Computed values

1. hydroxylated m-ZrO₂(-111) at a bridging OH coverage of 4.5 nm⁻², S atom (bonded to 6 F) of intact adsorbed SF6, coverage 0.75 per nm²: r2SCAN+rVV10 shortest S–F bond 1.56 Å, max. S-F bond distance 1.60 Å, height above the topmost non-hydrogen atom of the adsorbate-free surface 2.2 Å